Crystal, System, Functional, ¹⁴N Fermi contact hyperfine constant [MHz], Dipolar hyperfine coupling T of ¹⁴N (A∥ = A_iso + 2T) [MHz], ¹⁴N nuclear quadrupole coupling constant [MHz], Asymmetry of the EFG tensor, net spin within the atom's Voronoi cell [electrons], Atomic p spin population ρ_p (PAW sphere) [electrons]
AlN, "Ir substituting for Al (Ir_Al), charge 0, spin 1, about C3v symmetry, nucleus: N with 3 Al at 1.90 Å and 1 Ir at 2.06 Å, 2.06 Å from the atom with the most spin", hybrid DFT (HSE06), -0.62, -0.82, 3.19, 0.00, 0.029, 0.004